Computed values

| Formula | Space group | Case | Functional | Remark | E_vac − E_VBM [eV] | experiment |
|---|---|---|---|---|---|---|
| Ga6SeS5 | - | two-dimensional (2D) nanosheet | SCAN | doubtful | 6.52 | - |
| 4H-tin(IV) sulfide | - | two-dimensional (2D) nanosheet, 1L | TPSS | - | 6.83 | SnS2 (P-3m1): ionisation energy = 6.44 eV (single crystal, 300 K, slight surface contamination, possible band bending, XPS) |
| ScCu2InO4 | No. 12 | (010) surface plane, d_slab = 8.1 Å | LDA | - | 4.67 | - |
| beta-indium monoselenide | No. 194 | two-dimensional (2D) nanosheet, number of layers: 2 | HSE06@PBE | - | 6.03 | - |
| Hg3O2Cl2 | No. 14 | (001) surface plane, d_slab = 12.8 Å | PBE | doubtful: the cells may differ in a second way, such as a distortion that only some of them made, so their differences needn't come from the stated change | 7.09 | - |
| zinc-blende gallium(III) arsenide | - | (110) surface plane, d_slab = 10.0 Å | SCAN | - | 5.10 | ionisation energy = 5.5 eV (zinc blende, single crystal, (110) face, cleaved in UHV) |
| MoSSe | No. 164 | two-dimensional (2D) nanosheet, 1L | HSE06@PBE | doubtful | 6.18 | - |
| Hf2Zr2Se5S3 | - | two-dimensional (2D) nanosheet | PBE | - | 5.80 | - |
| BiTeCl | P63mc | sheet, 1 layer | RPBE+D3 | doubtful | 6.78 | - |
| InAl4Sb5 | No. 160 | (11-20) surface plane, d_slab = 6.7 Å | revPBE | - | 4.63 | - |
| rock-salt LiCl | Fm-3m | (110) surface, 10.7 Å film | PBE | - | 6.79 | - |
| wurtzite aluminium phosphide | No. 186 | (10-10) surface plane, d_slab = 16.6 Å | PBE+D3 | - | 5.67 | - |
| In3Ga2As5 | No. 8 | (010) surface plane, d_slab = 6.4 Å | PBE+D3(BJ) | - | 4.84 | - |
| Ga3P2As | P3m1 | (11-20) surface, 7.9 Å film | vdW-DF-cx | - | 5.14 | - |
| LiNbO3-type zinc metagermanate | - | (11-20) surface plane, d_slab = 5.0 Å | PBEsol | - | 6.51 | - |
| LaYGeI2 | R3m | sheet, 1 layer | LDA | doubtful | 4.98 | - |
| Bi2Te3 (bismuth(III) telluride) | No. 166 | two-dimensional (2D) nanosheet, 1L | LDA | - | 5.52 | Bi2Te3 (R-3m): ionisation energy = 5.3 eV (photoemission threshold) |
| rock-salt lead(II) selenide | No. 225 | (001) surface plane, d_slab = 18.5 Å | r2SCAN | - | 4.51 | - |
| HfGeO4 | I41/a | (001) surface, 5.2 Å film | LDA | - | 7.61 | - |
| CuPt-type InGaP2 | - | (11-20) surface plane, d_slab = 6.0 Å | rSCAN | - | 5.59 | - |
| GeSi2N4 | No. 11 | (010) surface plane, d_slab = 4.4 Å | PBEsol | - | 5.83 | - |
| CrO2 (chromium dioxide) | - | (001) surface slab, slab thickness of about 7 Å | r²SCAN+rVV10 | - | 6.44 | - |
| CdBeSeTe | No. 156 | (11-20) surface plane, d_slab = 6.2 Å | PBE0@PBE | - | 6.60 | - |
| Li2HOI | No. 62 | (001) surface plane, d_slab = 13.0 Å | PW91 | - | 5.85 | - |
| Hf4SeS7 | - | two-dimensional (2D) nanosheet | TPSS | - | 6.24 | - |
| ZrTiO4 (zirconium titanate) | No. 119 | (100) surface plane, d_slab = 9.7 Å | PBEsol | - | 6.42 | - |
| In3P2As | No. 119 | (100) surface plane, d_slab = 6.4 Å | PBE+D3(BJ) | - | 5.07 | - |
| MgZnF4 | No. 65 | (100) surface plane, d_slab = 10.1 Å | PBEsol | - | 8.75 | - |
| PdSeS | No. 14 | (010) surface plane, d_slab = 11.5 Å | HSE06 | - | 5.07 | - |
| Cu2GaAlO4 | No. 164 | (10-10) surface plane, d_slab = 12.6 Å | r2SCAN | - | 4.97 | - |
| α-sodium trioxovanadate(V) | - | (001) surface plane, d_slab = 11.2 Å | LDA | - | 7.18 | - |
| hexagonal Na3Sb | P63/mmc | (0001) surface, 9.5 Å film | SCAN | - | 2.90 | Na3Sb (P63/mmc): ionisation energy = 3.1 eV (film, effective photoemission threshold of photocathode) |